Compound, Symmetry, System, experiment, Method, Remark, Result
KCuTeO5, P21/m, -, -, r2SCAN+rVV10, -, ΔEf -1.19 eV/atom
tetragonal Ba4Pm2Cu5TaO14, P4/mbm, (001) face, -, DFT (r2SCAN), -, surface energy γ 1.36 J/m^2
monoclinic Na2CaCu2Ge2Se6, C2, -, -, r2SCAN+rVV10, -, computed bandgap energy 1.61 eV
LiCa3AlAs2S2, R3m, -, -, DFT (r2SCAN), -, optical dielectric constant calculated with r2SCAN 6.39
zinc-blende aluminium nitride, -, -, band gap = 5.34 eV (zincblende), hybrid DFT (HSE06), -, computed bandgap energy 4.55 eV
orthorhombic NaTiW5Si12N24, Pmm2, -, -, r2SCAN+rVV10, -, total magnetic moment per atom 0.00 μB/atom
tetragonal NbCoAl, P4122, -, -, DFT (r2SCAN), the magnetic order is undecided, total magnetic moment per atom 0.56 μB/atom
AlSi3C3N, P3m1, Al on Si's site, -, a hydrogen-like model (on r2SCAN's band mass), a hydrogen-like estimate, acceptor transition level relative to the valence band maximum 0.16 eV; depth of the defect's deepest level from the nearer band edge 0.16 eV